Compound, Symmetry, Functional, Remark, Result
Na₄CuI₅, Immm, DFT (PBEsol), doubtful, hole mass (harmonic mean over directions) 1.420 m_e
Mg₂CoCu₃, R3̄m, WC, -, theoretical band gap 0.00 eV
TiIn₃, I4/mmm, r2SCAN meta-GGA, -, formation energy -0.13 eV per atom
Mo₂RuNi, Pmmm, DFT (PBEsol), -, resistivity at 300 K 18.3 μΩ cm